Calculations on the gas-phase dissociative ionization e⁻ + SiF3(StBu) → SiF3⁺ + StBu + 2 e⁻ with B2GP-PLYP-D3(BJ)//ωB97X-D3(BJ) (remark: not checked against measurements) yield a 0 K thermochemical limit for the reaction of 13.12 eV.
With ωB97X-D3(BJ), we obtain for gaseous SbCl2(SMe) (name: dichloro(methanethiolato)antimony) a q_Hirshfeld(Sb) of 0.43 e, a Hirshfeld partial charge on each chlorine atom of -0.18 e and a Hirshfeld charge on the methanethiolato ligand of -0.08 e.